{"compound": "InAl3P4", "space_group": "P-4m2", "system": "neutral In-on-Al antisite (site 2 of 4), 32-atom cell, from the pure elements", "method": "MACE-MPA-0+D3(BJ) (machine-learned potential)", "defect formation energy [eV]": 0.94}